r²SCAN+U gives NiCrTeO6 [P-31c] a calculated E_CBM − E_VBM in the gapped spin channel of 2.36 eV.